DFT results

| Formula | Space group | Case | Theory | Formation enthalpy [eV atom⁻¹] |
|---|---|---|---|---|
| Ba2Zn2Al | C2/m | - | PBEsol | -0.17 |
| TiGeTe6 | C2/m | sheet, 1 layer | PET-OMat-S+D3(BJ) (machine-learned potential) | -0.19 |